{"formula": "InGa3AlAs5", "sg": "Imm2", "xc": "r2SCAN+D4", "atomic volume [Å3/atom]": 24}